monoclinic TiSn$_3$SSe$_7$ [Pm] was studied in rev-vdW-DF2, where its optical reflectance for 589 nm light equals 37.37 %, its real part of the complex refractive index at 589 nm equals 3.387, its imaginary part of the refractive index at 589 nm equals 1.545, its real part of the complex refractive index at 193 nm equals 1.103 and its imaginary part of the refractive index at 193 nm equals 2.320.
Within DFT-PBEsol, Zr2Co2Li [Immm] (-3% uniaxial strain along [010], other dimensions held) is found to have an optical reflectance for 589 nm light of 53.74 %, a real part of the complex refractive index at 589 nm of 3.251, an imaginary part of the refractive index at 589 nm of 3.168, a real part of the complex refractive index at 193 nm of 0.789 and an imaginary part of the refractive index at 193 nm of 2.178.
Nb5Mo3 [P4/mmm] was studied in OFR2, where its optical reflectance for 589 nm light equals 60.40 %, its real part of the complex refractive index at 589 nm equals 3.599, its imaginary part of the refractive index at 589 nm equals 3.899, its real part of the complex refractive index at 193 nm equals 0.927 and its imaginary part of the refractive index at 193 nm equals 3.074.
Within DFT-PBEsol, tetragonal SrFeHgGa$_2$ [P4/mmm] (remark: not the ground state; doubtful) is found to have an optical reflectance for 589 nm light of 51.46 %, a real part of the complex refractive index at 589 nm of 4.296, an imaginary part of the refractive index at 589 nm of 2.712, a real part of the complex refractive index at 193 nm of 0.947 and an imaginary part of the refractive index at 193 nm of 1.873.
Within DFT-r2SCAN, orthorhombic BeHgCuS$_3$ [Imm2] is found to have an optical reflectance for 589 nm light of 15.53 %, a real part of the complex refractive index at 589 nm of 2.238, an imaginary part of the refractive index at 589 nm of 0.336, a real part of the complex refractive index at 193 nm of 2.385 and an imaginary part of the refractive index at 193 nm of 0.876.
trigonal LaIrSbO$_6$ [P312] (-4.5% biaxial (0001) strain at constant perpendicular cell length) was studied in DFT-r2SCAN, where its optical reflectance for 589 nm light equals 13.72 %, its real part of the complex refractive index at 589 nm equals 2.177, its imaginary part of the refractive index at 589 nm equals 0.008, its real part of the complex refractive index at 193 nm equals 2.900 and its imaginary part of the refractive index at 193 nm equals 1.070.
Within r2SCAN+D3(BJ), orthorhombic Al$_3$B$_3$N$_4$As$_2$ [Amm2] is found to have an optical reflectance for 589 nm light of 19.90 %, a real part of the complex refractive index at 589 nm of 2.572, an imaginary part of the refractive index at 589 nm of 0.289, a real part of the complex refractive index at 193 nm of 2.258 and an imaginary part of the refractive index at 193 nm of 1.714.
Within DFT-r2SCAN, tetragonal CuGeP$_2$ [I$\bar{4}$2d] is found to have an optical reflectance for 589 nm light of 14.04 %, a real part of the complex refractive index at 589 nm of 1.906, an imaginary part of the refractive index at 589 nm of 0.651, a real part of the complex refractive index at 193 nm of 1.906 and an imaginary part of the refractive index at 193 nm of 2.367.
Within DFT-PBEsol, CaAgSb [Pnma] (+1.5% biaxial strain in the (001) plane, other dimensions held) is found to have an optical reflectance for 589 nm light of 48.57 %, a real part of the complex refractive index at 589 nm of 4.596, an imaginary part of the refractive index at 589 nm of 2.105, a real part of the complex refractive index at 193 nm of 1.209 and an imaginary part of the refractive index at 193 nm of 1.794.
monoclinic In$_2$VF$_6$ [C2/m] was studied in DFT-PBEsol, where its optical reflectance for 589 nm light equals 12.45 %, its real part of the complex refractive index at 589 nm equals 2.057, its imaginary part of the refractive index at 589 nm equals 0.228, its real part of the complex refractive index at 193 nm equals 1.438 and its imaginary part of the refractive index at 193 nm equals 0.984.
Within HSE06+BSE, BiNbO4 [C2/c] is found to have an optical reflectance for 589 nm light of 20.23 % and a real part of the complex refractive index at 589 nm of 2.635.
tetragonal GeMg$_4$O$_5$ [I4/mmm] (at 5 gigapascals) was studied in DFT-r2SCAN (remark: doubtful), where its optical reflectance for 589 nm light equals 15.25 % and its imaginary part of the refractive index at 589 nm equals 0.482.
Within DFT-PBEsol, tetragonal Sc$_5$IrIn$_4$ [P4/mmm] (+1% biaxial (001) strain at constant perpendicular cell length) is found to have an optical reflectance for 589 nm light of 54.33 %, a real part of the complex refractive index at 589 nm of 3.100, an imaginary part of the refractive index at 589 nm of 3.216, a real part of the complex refractive index at 193 nm of 0.780 and an imaginary part of the refractive index at 193 nm of 2.226.
tetragonal Si$_5$C$_3$ [P$\bar{4}$m2] was studied in DFT-r2SCAN, where its optical reflectance for 589 nm light equals 23.25 %, its real part of the complex refractive index at 589 nm equals 2.547, its imaginary part of the refractive index at 589 nm equals 0.832, its real part of the complex refractive index at 193 nm equals 1.608 and its imaginary part of the refractive index at 193 nm equals 2.672.
Within DFT-PBEsol, monoclinic Na$_2$Li$_2$TiS$_2$O$_2$ [C2/m] (at 16 gigapascals) is found to have an optical reflectance for 589 nm light of 24.28 %, a real part of the complex refractive index at 589 nm of 2.686, an imaginary part of the refractive index at 589 nm of 0.777, a real part of the complex refractive index at 193 nm of 2.371 and an imaginary part of the refractive index at 193 nm of 1.284.
Within G0W0+BSE, tetragonal Ba$_2$AgLiTe$_2$F$_2$ [P$\bar{4}$m2] is found to have an optical reflectance for 589 nm light of 16.96 % and a real part of the complex refractive index at 589 nm of 2.400.
Within rSCAN, Zr2GeBiTe2 [P-4m2] is found to have an optical reflectance for 589 nm light of 48.95 %, a real part of the complex refractive index at 589 nm of 3.916, an imaginary part of the refractive index at 589 nm of 2.553, a real part of the complex refractive index at 193 nm of 1.134 and an imaginary part of the refractive index at 193 nm of 2.342.
Within SCAN, cubic tetracobalt nitride (Co$_4$N) [Pm$\bar{3}$m] (at 16 gigapascals) is found to have an optical reflectance for 589 nm light of 51.65 %, a real part of the complex refractive index at 589 nm of 2.798, an imaginary part of the refractive index at 589 nm of 2.953, a real part of the complex refractive index at 193 nm of 1.528 and an imaginary part of the refractive index at 193 nm of 2.047.
Within DFT-PBEsol, Pb4SSe2Te [Cmme] is found to have an optical reflectance for 589 nm light of 61.94 %, a real part of the complex refractive index at 589 nm of 6.042, a real part of the complex refractive index at 193 nm of 1.305 and an imaginary part of the refractive index at 193 nm of 1.369.
Within DFT-r2SCAN, orthorhombic AgAu [Pmma] is found to have an optical reflectance for 589 nm light of 86.58 %, an imaginary part of the refractive index at 589 nm of 3.578 and an imaginary part of the refractive index at 193 nm of 1.225.
tetragonal Na$_2$PbSiSe$_4$ [I$\bar{4}$2m] was studied in DFT-r2SCAN (remark: doubtful: two programs disagree under PBEsol), where its optical reflectance for 589 nm light equals 37.68 % and its imaginary part of the refractive index at 589 nm equals 1.532.
vanadium niobium germanide (VNbGe2) [P-6m2, no. 187] (at p = 5 GPa) was studied in DFT-PBEsol, where its optical reflectance for 589 nm light equals 42.51 %, its real part of the complex refractive index at 589 nm equals 3.198, its real part of the complex refractive index at 193 nm equals 2.292 and its imaginary part of the refractive index at 193 nm equals 2.644.
pyrite-type platinum dioxide was studied in DFT-r2SCAN, where its optical reflectance for 589 nm light equals 31.02 %, its real part of the complex refractive index at 589 nm equals 3.340 and its real part of the complex refractive index at 193 nm equals 1.427.
Within r2SCAN+D3(BJ), tetragonal lithium metaarsenite (LiAsO$_2$) [P4/nmm] is found to have an optical reflectance for 589 nm light of 26.56 %, a real part of the complex refractive index at 589 nm of 3.006, an imaginary part of the refractive index at 589 nm of 0.571, a real part of the complex refractive index at 193 nm of 1.420 and an imaginary part of the refractive index at 193 nm of 1.052.